DFT results

* PtSSe on SnS2 with the Se plane at the interface (Se-Pt-S upward), AbC BcA stacking, stacking listed bottom to top, anions in uppercase, layers strained to a common in-plane lattice constant: rev-vdW-DF2 (remark: not checked against measurements; sensitive to the choice of valence shells) stacking energy relative to AbC AbC -3.66 meV per unit cell, interlayer distance between facing atomic planes 2.953 Å